compound, system, theory, remark, binding-energy shift of the Ca 2p photoemission peak from its position in the defect-free material [eV]
fluorite calcium fluoride, "V_Ca-V_F, charge -1, atom: Ca with 7 F at 2.22 to 2.35 Å, 2.5 Å from the defect", PBEsol ΔSCF on r2SCAN geometries, "such values missed their lab check, which had only other elements", -0.45